Calculated properties

Crystal & Space group & System & Theory & Remark & Result \\
\hline
amorphous In-Ga oxide (In:Ga = 1:5) & - & 12 In atoms, defect-free, quenched sample 8 & HSE06 on r2SCAN geometries & such values missed their lab check, which had only other elements; a learned potential made the glass & mean size of the quadrupole coupling C_Q of ¹¹⁵In (over all) 233 MHz; mean size of the quadrupole coupling C_Q of ¹¹⁵In (over the 5 bonded to 5 O) 238 MHz; mean size of the quadrupole coupling C_Q of ¹¹⁵In (over the 6 bonded to 6 O) 228 MHz \\
GaF3(01-12) slab with one more GaF3 unit & - & reaction GaI3* → GaI3(g) at the added Ga atom (originally bonded to 6 F), simulation cell with a 2.01 nm² cross-section parallel to the surface & rev-vdW-DF2//r2SCAN+rVV10 & not checked against measurements; a state may be metastable & desorption energy of the etch product 1.62 eV \\
amorphous Al2O3 with 7.2 OH/nm² & - & band of the bend of OH bonded to two Al (the 4th highest in wavenumber of 4 such; one mode per cell) at the reacting site after the step O-H* + HfCl4 → O-HfCl3* + HCl, cell covering 1.1 square nanometres & GGA-PBEsol & not checked against measurements; one small patch, and a learned potential made the glass; other bonds also changed, which the equation doesn't show; the product may have lower forms & infrared intensity (per cell, field normal to the surface) 3.0 km/mol \\
gaseous GaMe2(PH3) & - & name: dimethyl(phosphine)gallium & binary-encounter-Bethe (BEB) theory on Hartree-Fock orbitals with an ωB97M-V threshold & this method missed its lab check & peak total electron-impact ionization cross section 14.5 Å² \\
a 4-atom Co cluster on bare α-MoO3(010) & - & lowest form found, unreacted with the surface & r2SCAN+rVV10 & this method missed its lab check; may include a change of the surface itself; an atom lies within the surface; the flat form isn't level & binding energy per atom against free atoms (positive if bound) 3.93 eV; energy to split into adsorbed clusters of 2 and 2 atoms -0.18 eV \\
gaseous SnH3(NMe2) & - & name: (dimethylamido)trihydridotin & binary-encounter-Bethe (BEB) theory on G0W0 levels//ωB97X-D3(BJ) & not checked against measurements & total electron-impact ionization cross section at 10 eV 0.276 Å²; total electron-impact ionization cross section at 12 eV 0.699 Å²; total electron-impact ionization cross section at 15 eV 2.36 Å²; total electron-impact ionization cross section at 20 eV 5.71 Å²; total electron-impact ionization cross section at 30 eV 10.3 Å²; total electron-impact ionization cross section at 50 eV 13.5 Å² \\
V_N–2H complex near the Al2O3/Al0.25Ga0.75N(0001) interface & - & Ga-face Al0.25Ga0.75N(0001)/Al2O3, interface no. 1, 1.5 Å on the Al0.25Ga0.75N side & r²SCAN & one site in one model; the same calculation in HSE06 missed its lab check & transition level above valence band of Al0.25Ga0.75N (+1/-1) 2.44 eV \\
bare NiSi(010), in the setting Pnma, whose b is the shortest axis & - & surface Si atom (bonded to 4 Ni and Si, and to Cl of the adsorbate; 0.1 Å above the adsorbate-free surface's top heavy atom; one of 2 alike) beside reacted WCl5 (split into Cl4W (on Ni and Si) and Cl (on Si)), coverage 0.89 per nm² & PBEsol ΔSCF on r2SCAN+rVV10 geometries & its lab check passed, but had no case like this; the thin slab distorts; the surface is metastable, as it has a lower form; other products may be lower & core-level Si 2p3/2 binding energy (from the Fermi level, calibrated to one measured line) 100.00 eV; core-level Si 2p3/2 binding-energy shift (relative to the substrate's own line) 0.23 eV \\
Pb-doped InGaZnO4 (R3m, 11.1% of Ga sites substituted, 1.4×10²¹ cm⁻³) & - & crystalline, Ga and Zn in distinct layers, ordered neutral dopants, lattice constants fixed at pristine r2SCAN values, SOC neglected & HSE06 on r2SCAN geometries & not checked against measurements; the conduction band edge is ill-defined & shift on doping of the lowest level into which the conduction band edge splits (majority spin) -1.372 eV; spectral weight of the lowest level into which the conduction band edge splits (majority spin) 51 %; shift on doping of the second-lowest level into which the conduction band edge splits (majority spin) 0.761 eV; spectral weight of the second-lowest level into which the conduction band edge splits (majority spin) 48 % \\
gaseous W(NtBu)2(NMe2) & - & name: bis(tert-butylimido)(dimethylamido)tungsten & binary-encounter-Bethe (BEB) theory on G0W0 levels//ωB97X-D3(BJ) & not checked against measurements & electron-impact ionization rate coefficient (Maxwellian electrons, kT = 2 eV) 1.7e-15 m³/s; electron-impact ionization rate coefficient (Maxwellian electrons, kT = 3 eV) 1.1e-14 m³/s; electron-impact ionization rate coefficient (Maxwellian electrons, kT = 5 eV) 6.5e-14 m³/s; electron-impact ionization rate coefficient (Maxwellian electrons, kT = 10 eV) 3.2e-13 m³/s \\
HZO (HfZrO4) & Pc & (La_Hf–Ti_Hf) defect complex, atomically ordered alloy, global-minimum geometry for each charge state q & HSE & the pair may not be bound; the supercell may bias an open shell's anisotropy; not checked against measurements & lowest principal value of the elastic dipole (positive if it expands the crystal) (charge -3, Fermi level at the valence band top) 14.5 eV; middle principal value of the elastic dipole (positive if it expands the crystal) (charge -3, Fermi level at the valence band top) 25.2 eV; highest principal value of the elastic dipole (positive if it expands the crystal) (charge -3, Fermi level at the valence band top) 36.3 eV \\
GaN(0001), with three F for every four top Ga atoms, after adsorbing 5.7 HF per nm² & - & reaction HF(g) → HF(surface, split or whole), 1.05 nm² cell & RPBE//r2SCAN+rVV10 & not checked against measurements; a rebuilt layer, which a real surface needn't reach; the polar slab has an unscreened field & mean reaction energy (from zero up to this coverage) -0.74 eV; mean reaction energy (from 3.8 per nm² up to this coverage) -0.40 eV \\
surface reaction cyclo[CH(SiCl3)CHCHCHCH]* → cyclo[CH(SiCl2)CHCHCHCH]* + Cl* over the Si-terminated (110) plane of Mo5Si3 & - & - & RPBE//rev-vdW-DF2 & not checked against measurements & reaction energy (each species adsorbed separately) -0.75 eV \\
pentatitanium trisilicide (Ti5Si3) & P63/mcm & Fe_Si defect, rich limits from the elemental reference phases or the onset of spontaneous vacancy formation, neglecting secondary compound phases & RPBE on r2SCAN geometries & not checked against measurements & solution energy (Ti-rich, Fe from bulk Fe) 0.19 eV; solution energy (Si-rich, Fe from bulk Fe) 2.19 eV \\
wurtzite aluminum nitride & - & (Ge_Al–Zr_Al) defect complex, charge +1, spin 1/2, about Cs symmetry, nucleus: Al with 4 N at 1.85 to 1.90 Å, 3.2 Å from the atom with the most spin, mean of 2 alike & DD-PBE0 on HSE06 geometries & this charge is never the stable one; the isotropic part lacks core polarization & isotropic ²⁷Al hyperfine coupling a 11.1 MHz; axial ²⁷Al hyperfine coupling b (A∥ = a + 2b) 1.00 MHz \\
amorphous In-Zn-O with In:Zn = 5:1 & - & O atom (bonded to 4 In at 2.19 to 2.34 Å), defect-free, melt-quenched sample 4 & r²SCAN & such values missed their lab check; a learned potential made the glass & quadrupole coupling C_Q of ¹⁷O 2.07 MHz; field-gradient asymmetry η 0.81 \\
vacant Si site near the boundary between Si4O5N2 and a Si(001) substrate & - & 0.6 Å into the Si from interface 2, at a site bonded to 2 O + 2 Si & r²SCAN & one site in one model; a metastable level in HSE06; a nearby site is lower; a lower state of another sort isn't counted; the defect moves or rebonds away from this site; includes a wider rearrangement of the stack; its rebonding leaves an atom further out short of a bond; the same calculation in HSE06 missed its lab check & transition level above valence band of Si (-1/-2) 0.76 eV \\
Bi1 Sb1 Te3 & P2/m & Mo_i defect, ordered alloy, chemical potentials referenced to the elemental phases & r2SCAN+rVV10 with HSE06 band edges & an unsure finite-size correction; a lower state may be missing; not checked against measurements & formation energy with Fermi level in mid gap 1.76 eV; most stable charge with Fermi level in mid gap 3 e \\
amorphous Ga-Zn-O with Ga:Zn = 2:1 & - & O atom (bonded to 3 Ga and 1 Zn at 1.91 to 2.10 Å), defect-free, melt-quenched sample 3 & HSE06 on r2SCAN geometries & such values missed their lab check; a learned potential made the glass; the sign means little, as η is near 1 & quadrupole coupling C_Q of ¹⁷O 2.81 MHz \\
Ni3Al & Pm-3m & P trapped at a vacancy of Ni, P next to 8 Ni and 4 Al & r²SCAN & run without spin, though r2SCAN would give the crystal moments; rough, from a coarse k-mesh & relaxation volume 0.5 Å³ \\
rutile SnO2 & P42/mnm & N on O's site next to N on O's site, charge 0, spin 1, about C2h symmetry, nucleus: Sn with 6 O at 2.06 to 2.07 Å, 3.79 Å from the atom with the most spin, mean of 4 alike & DD-PBE0 on HSE06 geometries & - & net spin on the atom (in its Voronoi cell) 0.000 electrons \\
MoF5* → MoF4* + F* on Mo(110) precovered with 10.7 F/nm² & - & 1.12 nm² of surface per periodic cell & r2SCAN+rVV10//rev-vdW-DF2 & the same calculation in rev-vdW-DF2 missed its lab check on clean surfaces' barriers; the layer has a lower arrangement that the search missed; the layer rearranges into a higher form than its reference, and a lower one may exist & energy of the transition state relative to the gas-phase reactant -2.88 eV; energy of the transition state less that on the clean surface, both relative to the gas 1.56 eV \\
non-crystalline InGaZnO4 formed by cooling at 3 kelvin per picosecond & - & In atom (bonded to 5 O; to 6 O without the defect; 2.17 Å from the defect) at an O vacancy with one H 2.3 Å away (charge -1; as H on metal; the missing O was bonded to 2 In and 1 Ga; the metals nearest to the vacant site are Ga at 1.4 Å, In at 1.8 Å, In at 2.2 Å, Ga at 3.3 Å and Zn at 3.5 Å) & r²SCAN & not checked against measurements; a learned potential made the glass; metals trap two of the electrons, and in HSE06 such forms are almost never as stable as charge +1; without the cell's charged background, about 0.2 eV higher per unit of positive charge; with the core hole its sign may differ & initial-state In 1s binding-energy shift (relative to its element's mean in the defect-free film) 0.34 eV; initial-state In 1s binding-energy shift (relative to the same atom without the defect) 0.36 eV \\
transition state of the gas-phase silylation Pt(acac)2 + SiH2Cl2 → Pt(SiHCl2)(acac) + Hacac & - & singlet path, step 1 of 2; Hacac: acetylacetone (enol), acac: acetylacetonate & ωB97X-D3(BJ) & - & H-O distance (bond that the reaction forms) 2.43 Å; H-O Mayer bond order (bond that the reaction forms) 0.00 \\